First-principles data

When the etch step (*O)SiF3 + Cl(g) → *O• + SiClF3(g) (Cl• breaking the last Si-O back bond, from the Si side; once the site has reacted with 2 HF) on amorphous SiO2 with 4.1 F/nm² (at a site where one Si atom starts bonded to F at 1.56, F at 1.57, F at 1.57, O at 1.60 Å, 1.45 nm² cell) is calculated with transition-state theory on HSE06-D3(BJ)//r2SCAN+rVV10 with a ωB97M-V cluster correction (remark: r2SCAN+rVV10 missed its lab check on barriers; one patch of a glass that a learned potential made; one site of one small amorphous model; semilocal DFT tends to lower or remove radicals' barriers; the products lie above the transition state; the surface is metastable, as it has a lower form; without the halogen atom's spin-orbit coupling), the log10 r (r in s⁻¹ per free site) from the gas phase at 1 Torr, 25 °C is -20.1, the log10 r (r in s⁻¹ per free site) from the gas phase at 1 Torr, 250 °C is -9.8 and the log10 r (r in s⁻¹ per free site) from the gas phase at 1 Torr, 600 °C is -4.2.

We ran hybrid DFT (HSE06) on Ga_Mo in free-standing monolayer 2H-MoSe2 (remark: such sites, shapes and spins missed their lab check) and found that its shortest Ga–Se interatomic distance at charge +1 is 2.40 Å, its Bader (QTAIM) charge of the Ga atom, q = +1 is 1.09 e, its shortest Ga–Se interatomic distance at charge 0 is 2.58 Å, its Bader (QTAIM) charge of the Ga atom, q = 0 is 1.15 e, its shortest Ga–Se interatomic distance at charge -1 is 2.55 Å and its Bader (QTAIM) charge of the Ga atom, q = -1 is 1.16 e.

We ran r2SCAN ΔSCF on an In atom (neighbours O at 2.16, 2.20, 2.20, 2.20 and 2.21 Å; H at 1.90 Å; nearest metal In at 3.10 Å; 1.9 Å from the defect) at an O vacancy holding one H (charge +1; as H on metal; the missing O was bonded to 4 In; nearest metals In at 2.0 Å, In at 2.1 Å, In at 2.2 Å, In at 2.9 Å and In at 3.5 Å) in amorphous In2O3 (remark: not checked against measurements; a learned potential made the glass; without the cell's charged background, about 0.2 eV higher per unit of positive charge) and found that its E_B(In 3d) − ⟨E_B(In 3d, defect-free film)⟩ is 0.13 eV.

We ran harmonic transition-state theory on r2SCAN+rVV10//rev-vdW-DF2 on the reaction Al(N(CH3)3)* → Al* + N(CH3)3* on Rh(111) precovered with 9.9 AlCl per nm² (1.01 nm² cell) (remark: the same calculation in rev-vdW-DF2 missed its lab check on clean surfaces' barriers; the surface itself rearranges; the layer rearranges into a higher form than its reference, and a lower one may exist; an adsorbed state may be short-lived; the saddle has no imaginary mode on a rigid slab; the slab's lower magnetic state isn't used) and found that its log10 k_f(200 °C) in s⁻¹ is 7.5, its log10 k_f(300 °C) in s⁻¹ is 8.6 and its log10 k_f(400 °C) in s⁻¹ is 9.3.